Ba5B4TeO14 (P4/mnc) was studied in r2SCAN shifted to the HSE06 gap, where its energy at which direct absorption first reaches 1 per micrometre equals 5.03 eV, its calculated absorption onset relative to the band gap equals 0.37 eV, its energy at which direct absorption first reaches 10 per micrometre equals 5.91 eV, its direct absorption coefficient at 589 nm equals 0.00 per μm and its ideal solar cell efficiency for a 0.5 μm thick absorber with direct absorption only equals 0.0 %.

Within r²SCAN, Sc6Ge2Te3Se (No. 12) is found to have a bare conduction-electron plasma energy E_p of 3.28 eV, a lowest of the three principal unscreened plasma energies of 2.61 eV, a lowest-energy plasmon of 16.74 eV, a solar absorptivity of the opaque material of 60 %, a visible light transmittance of a 10 nm film of 39 % and a hyperbolic bandwidth of 0.06 eV.